Simulation summary

* InGaZnO₄ in a low-density amorphous state at 5.53 g/cm³, Ga atom (with a share of the trapped electrons; neighbours O at 1.87 and 2.03 Å; nearest metal Zn at 2.53 Å; 3.81 Å from the defect) at interstitial H (charge -1; as a hydroxyl; nearest metals Ga at 2.2 Å, Zn at 2.4 Å, In at 2.7 Å, Ga at 2.8 Å and Zn at 2.9 Å): DFT (r2SCAN) (remark: not checked against measurements; a learned potential made the glass; metals trap two of the electrons, and in HSE06 such forms are almost never as stable as charge +1; includes a lasting rearrangement of the glass; without the cell's charged background, about 0.2 eV higher per unit of positive charge; with the core hole its sign may differ) initial-state Ga 1s core-level binding energy shift relative to the Ga average in the defect-free film 0.71 eV, defect-induced initial-state shift in the Ga 1s binding energy of the same atom 0.17 eV
* CCCHCC* → CCHCC* + C* on Ru(101̄1): RPBE//rev-vdW-DF2 activation energy (E_a) relative to the adsorbed reactant state 0.93 eV
* formation of the Mg(OH)⁺/F⁻ ion pair in electron collisions with free MgF(OH) molecules: B2GP-PLYP-D3(BJ)//ωB97X-D3(BJ) (remark: not checked against measurements) thermodynamic threshold energy at 0 K 10.09 eV
* an adatom of O on free-standing monolayer SnO: r2SCAN+rVV10 with spin–orbit coupling (remark: one charge is never the lowest in HSE06 (negative U); such values missed their lab check) E(2+/+) - E_VBM 0.09 eV, E_CBM - E(2+/+) 3.32 eV, (+2/+1) transition level referenced to vacuum -5.77 eV, E(+/0) - E_VBM 0.24 eV, E_CBM - E(+/0) 3.16 eV, (+1/0) transition level referenced to vacuum -5.62 eV
* interstitial H near the interface of HfO2/SiO2 on Si(001), 6.5 Å into the Si from interface 1, the upper (001) face of Si against SiO2, bonded to 2 Si at charge +1, bonded to 1 Si at charge -1: HISS (remark: one site in one model; shallow levels aren't counted; its depth differs with its charge) thermodynamically stable charge state with the Fermi level at the Si valence band maximum 1 e, q at E_F = E_CBM of Si -1 e
* gaseous RuCpCl(CO), name: carbonylchloro(cyclopentadienyl)ruthenium: binary-encounter-Bethe (BEB) theory on Hartree-Fock orbitals with an ωB97M-V threshold (remark: not checked against measurements; Hartree-Fock's electronic state may differ from DFT's) peak value of the total electron ionisation cross-section Q_ion 20.7 Å², electron energy at the peak of the ionisation cross section 79 eV
* a free-standing (011) film of 12 cation layers cut from polar orthorhombic (Pca21) HfO2, polar axis c, bare: one-shot HSE06 on r2SCAN+rVV10 orbitals and geometries (remark: not checked against measurements) relative energy of the parent bulk polymorph, referenced to bulk monoclinic P21/c 71.9 meV per cation
* V_O point defect in a suspended BiOCl monolayer: r2SCAN+rVV10 with spin–orbit coupling (remark: one charge is never the lowest in HSE06 (negative U); such values missed their lab check) E(2+/+) - E_VBM 2.00 eV, E_CBM - E(2+/+) 0.84 eV, (+2/+1) transition level referenced to vacuum -5.73 eV, E(+/0) - E_VBM 1.73 eV, E_CBM - E(+/0) 1.12 eV, (+1/0) transition level referenced to vacuum -6.01 eV
* AlN(0001) with 0.75 ML NH₂ and 0.25 ML NH₃ on the surface Al atoms, after the reaction N-H* + MoO₂Cl₂ → N-MoO₂Cl* + HCl, reaction MoO2Cl* + H2 → MoHO2* + HCl, lateral cell area: 1.00 nm²: ωB97M-V//r2SCAN+rVV10 (remark: not checked against measurements; the adsorbed by-product has given its proton to another atom; the polar slab has an unscreened field; the precursor's own reaction is doubtful; the reference surface relaxed to a lower form) reaction energy from the separated reactants to the adsorbed products 1.19 eV, desorption energy of the gaseous by-product 0.42 eV
* polar orthorhombic (Pca21) ZrO2 with Ge on 6.25% of the cation sites, (001) film at +2% biaxial strain, one quasi-random Zr30Ge2O64 cell: r2SCAN+rVV10 effective coordination number of Ge 5.2, average bond distance of Ge to its bonded neighbors 1.901 Å, effective coordination number of Zr 6.2, average bond distance of Zr to its bonded neighbors 2.138 Å, effective coordination number of O 3.1, average bond distance of O to its bonded neighbors 2.118 Å
* cubic Al₃Li (Pm3̄m), randomly distributed Li vacancies, concentration 23% on the lithium sublattice, 5.8 per 100 sites overall: LDA on PBEsol geometries electronic density of states at the Fermi energy, N(E_F) 0.34 states/(eV atom)
* [Ni(H₂O)₆]²⁺(aq) + NH₂OH(aq) ⇌ [Ni(NH₂OH)(H₂O)₅]²⁺(aq) + H₂O, ligand, in any protonation state: hydroxylamine: r2SCAN-D4/SMD//B3LYP-D4 with no outer waters (remark: the same calculation in ωB97M-V/SMD missed its lab check; the method's mean absolute error on like measurements is 8.8 log units) log10 of the association constant at 25 °C 3.9